- TbIrSi3 (I4mm), holes: HSE06 S (900 K, doping 1e+18 cm⁻³) 5 μV K⁻¹, S (900 K, doping 1e+19 cm⁻³) 5 μV K⁻¹, S (900 K, doping 1e+20 cm⁻³) 5 μV K⁻¹, S (900 K, doping 1e+21 cm⁻³) 5 μV K⁻¹
- Ag2CuPTe4 (I-4, tetragonal), hole carriers: HSE06+SOC S (900 K, doping 1e+18 cm⁻³) 79 μV K⁻¹, S (900 K, doping 1e+19 cm⁻³) 242 μV K⁻¹, S (900 K, doping 1e+20 cm⁻³) 204 μV K⁻¹, S (900 K, doping 1e+21 cm⁻³) 96 μV K⁻¹
- PbFCl-type strontium fluorobromide, conduction electrons: r2SCAN+SOC S (900 K, doping 1e+18 cm⁻³) -579 μV K⁻¹, S (900 K, doping 1e+19 cm⁻³) -383 μV K⁻¹, S (900 K, doping 1e+20 cm⁻³) -199 μV K⁻¹
- BaAg2GeSe3S (P1), electrons: r2SCAN+SOC (remark: The undoped crystal's own electrons and holes change the coefficient by 10 μV/K or more up to 10¹⁹ per cm³ at 900 K, and the second set's often at heavier doping and lower temperature too. Those values hang on the gap, and on giving electrons and holes the same relaxation time. r2SCAN usually makes a gap too narrow. HSE06 gives these bands a gap of 1.13 eV) S (900 K, doping 1e+18 cm⁻³) -219 μV K⁻¹, S (900 K, doping 1e+19 cm⁻³) -371 μV K⁻¹, S (900 K, doping 1e+20 cm⁻³) -198 μV K⁻¹, S (900 K, doping 1e+21 cm⁻³) -80 μV K⁻¹
- yttrium oxyorthogermanate (Pnma), p-type conduction: r2SCAN+SOC S (900 K, doping 1e+18 cm⁻³) 816 μV K⁻¹, S (900 K, doping 1e+19 cm⁻³) 618 μV K⁻¹, S (900 K, doping 1e+20 cm⁻³) 419 μV K⁻¹, S (900 K, doping 1e+21 cm⁻³) 217 μV K⁻¹
- ScWN$_{3}$ (P2$_{1}$/m), conduction electrons: HSE06+SOC S (900 K, doping 1e+18 cm⁻³) -646 μV K⁻¹, S (900 K, doping 1e+19 cm⁻³) -449 μV K⁻¹, S (900 K, doping 1e+20 cm⁻³) -263 μV K⁻¹, S (900 K, doping 1e+21 cm⁻³) -132 μV K⁻¹
- BeP2 (C2/c), holes: HSE06+SOC S (900 K, doping 1e+18 cm⁻³) 660 μV K⁻¹, S (900 K, doping 1e+19 cm⁻³) 462 μV K⁻¹, S (900 K, doping 1e+20 cm⁻³) 271 μV K⁻¹, S (900 K, doping 1e+21 cm⁻³) 114 μV K⁻¹
- SrAg2GeSe2S2 (C2), holes: HSE06+SOC S (900 K, doping 1e+18 cm⁻³) 525 μV K⁻¹, S (900 K, doping 1e+19 cm⁻³) 330 μV K⁻¹, S (900 K, doping 1e+20 cm⁻³) 151 μV K⁻¹
- Cd$_{4}$OS$_{3}$ (Pmn2$_{1}$), conduction electrons: HSE06+SOC S (900 K, doping 1e+18 cm⁻³) -412 μV K⁻¹, S (900 K, doping 1e+19 cm⁻³) -222 μV K⁻¹, S (900 K, doping 1e+20 cm⁻³) -80 μV K⁻¹
- Pt5GaP (P4/mmm), holes: HSE06+SOC S (900 K, doping 1e+18 cm⁻³) 2 μV K⁻¹, S (900 K, doping 1e+19 cm⁻³) 2 μV K⁻¹, S (900 K, doping 1e+20 cm⁻³) 3 μV K⁻¹, S (900 K, doping 1e+21 cm⁻³) 11 μV K⁻¹
- MgS (R3m), holes: r2SCAN+SOC S (900 K, doping 1e+18 cm⁻³) 838 μV K⁻¹, S (900 K, doping 1e+19 cm⁻³) 640 μV K⁻¹, S (900 K, doping 1e+20 cm⁻³) 442 μV K⁻¹, S (900 K, doping 1e+21 cm⁻³) 253 μV K⁻¹
- BaWTeO$_{5}$F$_{2}$ (P2$_{1}$/c), p-type conduction: r2SCAN+SOC S (900 K, doping 1e+18 cm⁻³) 729 μV K⁻¹, S (900 K, doping 1e+19 cm⁻³) 530 μV K⁻¹, S (900 K, doping 1e+20 cm⁻³) 332 μV K⁻¹, S (900 K, doping 1e+21 cm⁻³) 136 μV K⁻¹
- Cu$_{2}$InGaSe$_{4}$ (I$\bar{4}$2m), conduction electrons: HSE06+SOC S (900 K, doping 1e+18 cm⁻³) -349 μV K⁻¹, S (900 K, doping 1e+19 cm⁻³) -181 μV K⁻¹, S (900 K, doping 1e+20 cm⁻³) -97 μV K⁻¹
- erbium oxyselenide (P$\bar{3}$m1), p-type conduction: r2SCAN+SOC S (900 K, doping 1e+18 cm⁻³) 641 μV K⁻¹, S (900 K, doping 1e+19 cm⁻³) 444 μV K⁻¹, S (900 K, doping 1e+20 cm⁻³) 252 μV K⁻¹, S (900 K, doping 1e+21 cm⁻³) 105 μV K⁻¹
- niobium(III) oxide (C2/c), conduction electrons: HSE06+SOC S (900 K, doping 1e+18 cm⁻³) -6 μV K⁻¹, S (900 K, doping 1e+19 cm⁻³) -6 μV K⁻¹, S (900 K, doping 1e+20 cm⁻³) -6 μV K⁻¹, S (900 K, doping 1e+21 cm⁻³) -14 μV K⁻¹
- CaB12H12 (C2/c), holes: r2SCAN+SOC (remark: The holes are so heavy that they may hop rather than move in bands, which the calculation assumes) S (900 K, doping 1e+18 cm⁻³) 867 μV K⁻¹, S (900 K, doping 1e+19 cm⁻³) 669 μV K⁻¹, S (900 K, doping 1e+20 cm⁻³) 470 μV K⁻¹, S (900 K, doping 1e+21 cm⁻³) 274 μV K⁻¹
- Sr3Lu4O9 (R3), holes: r2SCAN+SOC (remark: The holes are so heavy that they may hop rather than move in bands, which the calculation assumes) S (900 K, doping 1e+18 cm⁻³) 827 μV K⁻¹, S (900 K, doping 1e+19 cm⁻³) 629 μV K⁻¹, S (900 K, doping 1e+20 cm⁻³) 430 μV K⁻¹, S (900 K, doping 1e+21 cm⁻³) 232 μV K⁻¹
- β-magnesium silver antimonide, p-type conduction: HSE06+SOC S (900 K, doping 1e+18 cm⁻³) 15 μV K⁻¹, S (900 K, doping 1e+19 cm⁻³) 16 μV K⁻¹, S (900 K, doping 1e+20 cm⁻³) 17 μV K⁻¹, S (900 K, doping 1e+21 cm⁻³) 28 μV K⁻¹
- teepleite (Na$_{2}$[B(OH)$_{4}$]Cl), conduction electrons: HSE06+SOC S (900 K, doping 1e+18 cm⁻³) -545 μV K⁻¹, S (900 K, doping 1e+19 cm⁻³) -348 μV K⁻¹, S (900 K, doping 1e+20 cm⁻³) -165 μV K⁻¹
- magnesium tetraphosphide (P2$_{1}$/c), p-type conduction: r2SCAN+SOC (remark: The undoped crystal's own electrons and holes change the coefficient by 10 μV/K or more up to 10¹⁹ per cm³ at 900 K, and the second set's often at heavier doping and lower temperature too. Those values hang on the gap, and on giving electrons and holes the same relaxation time. r2SCAN usually makes a gap too narrow. HSE06 gives these bands a gap of 1.20 eV) S (900 K, doping 1e+18 cm⁻³) 247 μV K⁻¹, S (900 K, doping 1e+19 cm⁻³) 483 μV K⁻¹, S (900 K, doping 1e+20 cm⁻³) 306 μV K⁻¹, S (900 K, doping 1e+21 cm⁻³) 129 μV K⁻¹
- C$_{16}$H$_{16}$N$_{2}$O$_{10}$Zn (P1), conduction electrons: r2SCAN+SOC S (900 K, doping 1e+18 cm⁻³) -713 μV K⁻¹, S (900 K, doping 1e+19 cm⁻³) -515 μV K⁻¹, S (900 K, doping 1e+20 cm⁻³) -316 μV K⁻¹, S (900 K, doping 1e+21 cm⁻³) -111 μV K⁻¹
- Ag$_{2}$CdSnTe$_{2}$Se$_{2}$ (Fmm2), conduction electrons: HSE06+SOC S (900 K, doping 1e+18 cm⁻³) -168 μV K⁻¹, S (900 K, doping 1e+19 cm⁻³) -178 μV K⁻¹, S (900 K, doping 1e+20 cm⁻³) -108 μV K⁻¹
- AlSiP (P3m1), holes: r2SCAN+SOC S (900 K, doping 1e+18 cm⁻³) 669 μV K⁻¹, S (900 K, doping 1e+19 cm⁻³) 478 μV K⁻¹, S (900 K, doping 1e+20 cm⁻³) 283 μV K⁻¹, S (900 K, doping 1e+21 cm⁻³) 116 μV K⁻¹
- ErCuPb (P6$_{3}$mc), conduction electrons: HSE06 S (900 K, doping 1e+18 cm⁻³) -27 μV K⁻¹, S (900 K, doping 1e+19 cm⁻³) -27 μV K⁻¹, S (900 K, doping 1e+20 cm⁻³) -27 μV K⁻¹, S (900 K, doping 1e+21 cm⁻³) -29 μV K⁻¹
- Li$_{4}$Ca$_{3}$Si$_{2}$N$_{6}$ (C2/m), conduction electrons: r2SCAN+SOC S (900 K, doping 1e+18 cm⁻³) -635 μV K⁻¹, S (900 K, doping 1e+19 cm⁻³) -437 μV K⁻¹, S (900 K, doping 1e+20 cm⁻³) -242 μV K⁻¹, S (900 K, doping 1e+21 cm⁻³) -79 μV K⁻¹
- BaTiO3 (C2221), electrons: r2SCAN+SOC S (900 K, doping 1e+18 cm⁻³) -672 μV K⁻¹, S (900 K, doping 1e+19 cm⁻³) -474 μV K⁻¹, S (900 K, doping 1e+20 cm⁻³) -287 μV K⁻¹, S (900 K, doping 1e+21 cm⁻³) -158 μV K⁻¹
- La2Si4CN6 (Pnma), holes: r2SCAN+SOC S (900 K, doping 1e+18 cm⁻³) 726 μV K⁻¹, S (900 K, doping 1e+19 cm⁻³) 528 μV K⁻¹, S (900 K, doping 1e+20 cm⁻³) 331 μV K⁻¹, S (900 K, doping 1e+21 cm⁻³) 151 μV K⁻¹
- K$_{3}$Ta$_{3}$O$_{6}$(BO$_{3}$)$_{2}$ (P$\bar{6}$2m), conduction electrons: HSE06+SOC S (900 K, doping 1e+18 cm⁻³) -618 μV K⁻¹, S (900 K, doping 1e+19 cm⁻³) -422 μV K⁻¹, S (900 K, doping 1e+20 cm⁻³) -237 μV K⁻¹, S (900 K, doping 1e+21 cm⁻³) -101 μV K⁻¹
- BiScS$_{3}$ (R3c), conduction electrons: HSE06+SOC S (900 K, doping 1e+18 cm⁻³) -660 μV K⁻¹, S (900 K, doping 1e+19 cm⁻³) -462 μV K⁻¹, S (900 K, doping 1e+20 cm⁻³) -268 μV K⁻¹, S (900 K, doping 1e+21 cm⁻³) -95 μV K⁻¹
- AlB2-type ZrB2 (P6/mmm), holes: HSE06+SOC S (900 K, doping 1e+18 cm⁻³) -29 μV K⁻¹, S (900 K, doping 1e+19 cm⁻³) -29 μV K⁻¹, S (900 K, doping 1e+20 cm⁻³) -30 μV K⁻¹, S (900 K, doping 1e+21 cm⁻³) -32 μV K⁻¹
- Mg3ZnO4 (Cmmm), electrons: HSE06+SOC S (900 K, doping 1e+18 cm⁻³) -493 μV K⁻¹, S (900 K, doping 1e+19 cm⁻³) -298 μV K⁻¹, S (900 K, doping 1e+20 cm⁻³) -125 μV K⁻¹
- Ag$_{3}$Sc(PO$_{4}$)$_{2}$ (C2/m), p-type conduction: HSE06+SOC (remark: The holes are so heavy that they may hop rather than move in bands, which the calculation assumes) S (900 K, doping 1e+18 cm⁻³) 814 μV K⁻¹, S (900 K, doping 1e+19 cm⁻³) 615 μV K⁻¹, S (900 K, doping 1e+20 cm⁻³) 416 μV K⁻¹, S (900 K, doping 1e+21 cm⁻³) 212 μV K⁻¹